Computed values

crystal	symmetry	case	lab value	method	remark	result
La₂AsTe	R-3m	-0.5% biaxial strain in the (11-20) plane	-	r²SCAN+SOC	-	average DOS within approximately ±0.2 eV of the Fermi level 0.437 states/eV per atom; mean Fermi velocity ⟨vF⟩ 5.438 10⁵ m/s; total energy per atom referenced to zero strain 0.593 meV atom⁻¹; ⟨σ∥⟩ (tension positive) -0.597 GPa
NiMo₂Si₂	P4/mbm	-	-	DFT-HSE06	-	ΔEf -0.31 eV/atom
15R-ZnS	R3m	+3% biaxial strain in the (0001) plane	unstrained ZnS (15R, R3m): a = 3.82, c = 46.8 Å (hexagonal axes)	DFT-r2SCAN	doubtful: a label or description may not fit the structure that was computed	unit-cell parameter a 3.921 Å; unit-cell parameter c 46.00 Å
PdHf₂Si₂	Immm	-	-	DFT-r2SCAN	-	average DOS within approximately ±0.2 eV of the Fermi level 0.492 states/eV per atom
Ga₂CaSiP₂N₂	Fmm2	-	-	OFR2	doubtful: the cell and its end members may not have kept one structure	mixing energy relative to CaGa₂SiN₄ and CaGa₂SiP₄ in the I-42m structure 118.4 meV atom⁻¹
LiAu₃Y₄	P4/mmm	+2.4% biaxial strain in the (001) plane, other dimensions held	-	vdW-DF-C09	-	average DOS within approximately ±0.2 eV of the Fermi level 0.695 states/eV per atom; total energy per atom referenced to zero strain 14.06 meV atom⁻¹; ⟨σ∥⟩ (tension positive) 3.904 GPa
CuSbSe	Pmn2₁	-	-	DFT-r2SCAN	-	intrinsic resistivity at 300 K 47.5 μΩ-cm
Ga₅CoHf	P4/mmm	-	-	DFT-r2SCAN	-	computed Eg 0.00 eV
Zn₄CdS₄Te	R3m	on the lattice of MgZn4S4Te	-	DFT-PBEsol	-	lowest zone-center optical phonon frequency (negative if imaginary) 31.95 1/cm
TiZr₂Se₄Te₂	C2/m	-	-	rev-vdW-DF2	-	computed Eg 0.00 eV
CoIrW₂	Pmmm	-	-	DFT-r2SCAN	-	average DOS within approximately ±0.2 eV of the Fermi level 0.511 states/eV per atom; mean Fermi velocity ⟨vF⟩ 5.173 10⁵ m/s; ħω_p (directional average) 6.125 eV; directionally averaged resistivity–mean free path product 9.060 10⁻¹⁶ Ω m²
MoTi₃	Cmcm	-	-	DFT-r2SCAN	-	ΔEf -0.03 eV/atom
Co₂RuFeZr₂Sc₂	I4mm	-	-	BEEF-vdW	-	average DOS within approximately ±0.4 eV of the Fermi level 0.551 states/eV per atom
Al₅Cu₃	Amm2	-	-	AM05	-	mean atomic volume 14.0 Å^3/atom
AlZnCuIr	I-4m2	-	-	DFT-PBEsol	-	mean atomic volume 13.1 Å^3/atom
Ba₂Se₃	P-1	-	-	DFT-PBEsol	-	mean clamped-ion dielectric constant 7.297; n∞ (orientational average) 2.701
SnSi3O8	Pmmm	-	-	DFT-r2SCAN	-	lowest zone-center optical phonon frequency (negative if imaginary) 150.8 1/cm; mean κ_lat (T = 300 K) 19.11 W/m-K; average lattice thermal conductivity of the isotopically pure crystal at room temperature 19.62 W/m-K
Al₃Ru	Pmmn	-	-	OFR2	-	average DOS within approximately ±0.2 eV of the Fermi level 0.616 states/eV per atom
Sc₂LaCs₃S₆	Cm	-	-	DFT-HSE06	-	computed Eg 3.07 eV
MoTiN	P4/nmm	-	-	DFT-PBEsol	-	average DOS within approximately ±0.4 eV of the Fermi level 0.552 states/eV per atom
WMo₃	Fm-3m	-	-	SOGGA	-	lowest zone-center optical phonon frequency (negative if imaginary) 184.0 1/cm
AuNi₄Sc	F-43m	+3.6% uniaxial strain along [111]	-	DFT-r2SCAN	-	average DOS within approximately ±0.2 eV of the Fermi level 0.956 states/eV per atom; total energy per atom referenced to zero strain 11.29 meV atom⁻¹; stress along the uniaxial loading direction (positive for tension) 7.705 GPa
Ga₃AlFe₄Ge₄	I4mm	-	-	DFT-PBEsol	-	bulk elastic modulus 144 GPa
Al₃P₂As	P6₃mc	-	-	DFT-PBEsol	-	computed minimum direct band gap 1.940 eV
YNa₂AsO₄	P2/m	-	-	r²SCAN+D3(BJ)	-	CBM effective mass 0.48 m_e
TiN	Pm-3m	-	-	SCAN	doubtful: the cell isn't fully relaxed	average DOS within approximately ±0.2 eV of the Fermi level 0.477 states/eV per atom; spin polarization ratio near the Fermi energy -15.70 %; maximum local spin moment 0.351 μB
B2 AlRu	-	-	-	PET-MAD-S 1.6 (machine-learned potential)	without LO-TO splitting	highest optical phonon frequency at Γ 320 1/cm
InNa₃I₂Cl₄	P-1	+3% biaxial strain in the (001) plane, other dimensions held	-	DD-r²SCANH	-	computed Eg 4.66 eV
ZnBaTe₂O₇	Ama2	-	-	DFT-HSE06	-	lowest zone-center optical phonon frequency (negative if imaginary) 58.96 1/cm
GaInZrTi	P4mm	-	-	TPSS	-	computed Eg 0.00 eV
CdGeN₂	R3m	on the lattice of ZnGeN2	-	r²SCAN+D3(BJ)	-	average nearest-neighbor distance 1.835 Å; mean distance between the cadmium site and the 4 closest atoms 2.063 Å
TaRe	Pm-3m	on the lattice of TaMn	-	DFT-PBEsol	-	average DOS within approximately ±0.2 eV of the Fermi level 0.223 states/eV per atom; mean Fermi velocity ⟨vF⟩ 9.948 10⁵ m/s